Calculated properties

compound; symmetry; system; functional; calculated band gap [eV]
Nb3Se2; I4/mmm; freestanding sheet, 2 layers; optB88-vdW; 0.00